DFT results

| compound | space group | theory | cell volume per atom [Å³ per atom] |
|---|---|---|---|
| KLaTi2O6 (potassium lanthanum titanium oxide) | P4/mmm | r²SCAN | 11.9 |